DFT results

Compound	Symmetry	Case	Theory	Remark	Result	experimental value
R-niobium pentoxide(100)	C2/m, no. 12	19.4 Å thick	DFT (PBEsol)	-	CBM depth below vacuum 4.46 eV	Nb2O5 (phase not stated): electron affinity 4.33 eV
Cs2SnI6	Fm-3m	(111) surface, 13.9 Å film	DFT (PBE)	-	CBM depth below vacuum 5.23 eV	-
PtTiSe₄	P3̄m1, no. 164	neutral Se vacancy defect (VSe) (next to 3 Pt), periodic cell with 24 atoms	rev-vdW-DF2	-	density of states N(E) averaged over approximately EF ± 0.4 eV 0.397 states/eV per atom	-
NbTiB₂	Amm2, no. 38	neutral B self-interstitial (Bᵢ), periodic cell with 28 atoms	rev-vdW-DF2	-	density of states N(E) averaged over approximately EF ± 0.4 eV 0.363 states/eV per atom	-
NbGaS₂Se₂	Pm, no. 6	-	optB88-vdW	-	lowest zone-centre optic mode frequency (negative when imaginary) -68.17 cm⁻¹	-
ordered In₀.₅Al₀.₅N	Pmn2₁, no. 31	-	DFT (PBE)	doubtful	mean electronic dielectric constant ε∞ 6.355; directionally averaged long-wavelength refractive index 2.521	-
Th₃Si₂(101)	P4/mbm, no. 127	7.3 Å thick	DFT (r2SCAN)	-	E_surf 1.56 J/m²	-
Ca2In	Pnma	(010) surface, 10.6 Å film	DFT (PBEsol)	-	⟨dNN⟩ 3.277 angstrom; film thickness t from the outermost nuclear positions 9.054 angstrom; minimum interatomic distance 3.180 angstrom	-
ordered Mg₀.₅Zn₀.₅Se(112̄0)	R3m, no. 160	8.2 Å thick	RPBE	-	CBM depth below vacuum 3.45 eV	-
ZnHgMgTe₃	P3m1, no. 156	neutral antisite Te on the Zn sublattice (TeZn), 24-site supercell, all Δμ = 0 relative to the elemental phases	WC	doubtful: it includes the strain energy of another functional's geometry	E_form 2.20 eV	-
ordered Cd₀.₅Zn₀.₅O(112̄0)	R3m, no. 160	3.4 Å thick	PBE+D3(BJ)	doubtful: it includes the strain energy of another functional's geometry	E_surf 0.75 J/m²	-
K4HgP2	R-3m	(11-20) surface, 8.4 Å film	HSE06@PBE	-	VBM depth below vacuum 3.15 eV	-
boron nitride	Fmm2, no. 42	two-dimensional crystal, number of layers: 4	HSE06@PBE	-	computed E_gap 4.97 eV	BN (hexagonal, P63/mmc): band gap 5.9 eV (monolayer, 298 K, approximate value)
HfTi2NbN4	P3m1	Mo substituting for Ti (site 1 of 2), 1 in 8	SevenNet-l3i5 (machine-learned potential)	-	substitution energy 2.92 eV	-
ordered Hf₀.₅Ti₀.₅S₂	P2/m, no. 10	two-dimensional crystal, 1-layer	DFT (r2SCAN)	-	CBM depth below vacuum 5.68 eV	-
VNb(100)	Cmmm, no. 65	4.8 Å thick	DFT (PBE)	-	computed E_gap 0.00 eV	-